Simulation summary

Q: What does DFT (PBEsol) give for Mg2MoN2F in P-6m2?
A: The average DOS within approximately ±0.2 eV of the Fermi level is 0.343 states/eV per atom.

Task: estimate the r2SCAN meta-GGA result for VNb3CN3 in Pmm2, #25 (+2% uniaxial strain along [010]).
Answer: average DOS within approximately ±0.2 eV of the Fermi level 0.546 states/eV per atom

Q: What does DFT (PBE) give for WNbO4 in Cmmm, #65 (remark: doubtful: the average over energy may be far from the value at the Fermi level itself, and can even change the other way)?
A: The average DOS within approximately ±0.2 eV of the Fermi level is 0.503 states/eV per atom.

Task: estimate the r2SCAN meta-GGA result for Al5Cu2IrRu in Pmm2, #25.
Answer: average DOS within approximately ±0.2 eV of the Fermi level 0.479 states/eV per atom, spin polarisation near the Fermi level -25.14 % and max. atomic spin moment ms 1.322 μ_B

Q: What does DFT (PBEsol) give for Al2LaGe2 in P-3m1, #164 (+1.5% biaxial strain in the (0001) plane, other dimensions held)?
A: The average DOS within approximately ±0.2 eV of the Fermi level is 0.364 states/eV per atom, the strain energy Es is 4.923 meV per atom and the average in-plane normal stress (+ tensile, − compressive) is 2.201 GPa.

Q: What does DFT (PBEsol) give for CoMnNbSc in P4mm, #99 (remark: doubtful)?
A: The average DOS within approximately ±0.2 eV of the Fermi level is 0.446 states/eV per atom.

Task: estimate the DFT (PBE) result for TiNbSi4 in F222, #22 (at 2.5 GPa).
Answer: average DOS within approximately ±0.2 eV of the Fermi level 0.258 states/eV per atom

Q: What does SCAN give for Ga2NP in P3m1, #156 (+2% biaxial strain in the (0001) plane)?
A: The average DOS within approximately ±0.2 eV of the Fermi level is 0.063 states/eV per atom.

Q: What does rSCAN give for nickel trialuminide (NiAl3) in R-3m, #166?
A: The average DOS within approximately ±0.2 eV of the Fermi level is 0.280 states/eV per atom and the Fermi velocity averaged over the Fermi surface is 7.303 10⁵ m/s.

Task: estimate the WC result for InPbNH2 in P-6m2, #187 (remark: doubtful).
Answer: average DOS within approximately ±0.2 eV of the Fermi level 0.124 states/eV per atom

Q: What does DFT (PBE) give for Ti2O3 in R-3c (remark: doubtful)?
A: The average DOS within approximately ±0.2 eV of the Fermi level is 0.390 states/eV per atom.

Task: estimate the revTPSS result for ZrPdSi2 in Pmn21 (+2% uniaxial strain along [001]).
Answer: average DOS within approximately ±0.2 eV of the Fermi level 0.283 states/eV per atom

Q: What does DFT (PBE) give for HfFe2C in Fm-3m (remark: doubtful)?
A: The average DOS within approximately ±0.2 eV of the Fermi level is 0.095 states/eV per atom.

Q: What does RPBE give for VNb5N3 in Cm, #8?
A: The average DOS within approximately ±0.2 eV of the Fermi level is 0.452 states/eV per atom.

Q: What does PW91 give for rutile chromium dioxide (started as rutile)?
A: The average DOS within approximately ±0.2 eV of the Fermi level is 0.212 states/eV per atom, the spin polarisation near the Fermi level is 100 % and the max. atomic spin moment ms is 2.026 μ_B.

Q: What does WC give for CsCl-type LaCd?
A: The average DOS within approximately ±0.2 eV of the Fermi level is 1.380 states/eV per atom and the Fermi velocity averaged over the Fermi surface is 3.043 10⁵ m/s.

Task: estimate the r2SCAN meta-GGA result for Ta3Hf3C4 in P3m1, #156.
Answer: average DOS within approximately ±0.2 eV of the Fermi level 0.409 states/eV per atom

Task: estimate the DFT (PBE) result for Co2Fe3 in P4/mmm, #123.
Answer: average DOS within approximately ±0.2 eV of the Fermi level 0.566 states/eV per atom, spin polarisation near the Fermi level -39.48 % and max. atomic spin moment ms 2.785 μ_B

Q: What does DFT (PBE) give for ZrHfSe4 in R-3m, #166?
A: The average DOS within approximately ±0.2 eV of the Fermi level is 0.330 states/eV per atom.

Q: What does RPBE give for TaNbAsP in P3m1 (+3.6% shear strain between [11-20] and [0001])?
A: The average DOS within approximately ±0.2 eV of the Fermi level is 0.195 states/eV per atom.

Q: What does vdW-DF-C09 give for AlNi2 in P-3m1, #164?
A: The average DOS within approximately ±0.2 eV of the Fermi level is 0.526 states/eV per atom.

Q: What does DFT (PBEsol) give for IrO2 in P42/mnm (-3% uniaxial strain along [001])?
A: The average DOS within approximately ±0.2 eV of the Fermi level is 0.470 states/eV per atom, the strain energy Es is 15.04 meV per atom and the uniaxial stress (tension positive) is -14.61 GPa.

Q: What does DFT (PBEsol) give for GaInSe3 in R32, #155 (remark: doubtful)?
A: The average DOS within approximately ±0.2 eV of the Fermi level is 0.037 states/eV per atom.

Task: estimate the DFT-LDA result for HfWCN in P3m1.
Answer: average DOS within approximately ±0.2 eV of the Fermi level 0.357 states/eV per atom and Fermi velocity averaged over the Fermi surface 3.687 10⁵ m/s